Calculated properties

We ran r2SCAN on a freestanding nanowire (growth direction [2$\bar{1}$$\bar{1}$0], diameter 1.18 nm) of tantalum disilicide [P6$_{2}$22] (36 atoms per repeat, as Ta12Si24) (remark: partly reconstructed from the ideal cut; magnetic here, unlike the bulk, perhaps spuriously) and found that its average bond length change upon relaxation from the ideal cut is -0.7 % and its maximum transverse internuclear separation d$_{max}$ in the wire is 11.9 Å.
When a freestanding nanowire (growth direction [001], diameter 0.84 nm) of rhodium silicide [Pnma] (26 atoms per repeat, as Rh13Si13) is calculated with r2SCAN (remark: partly reconstructed from the ideal cut), the average bond length change upon relaxation from the ideal cut is -0.6 % and the maximum transverse internuclear separation d$_{max}$ in the wire is 7.5 Å.
We ran r2SCAN on a freestanding nanowire (growth direction [110], diameter 0.44 nm) of Os$_{2}$Al$_{3}$ [I4/mmm] (5 atoms per repeat, as Al3Os2) (remark: partly reconstructed from the ideal cut; magnetic here, unlike the bulk, perhaps spuriously) and found that its average bond length change upon relaxation from the ideal cut is 4.3 % and its maximum transverse internuclear separation d$_{max}$ in the wire is 3.5 Å.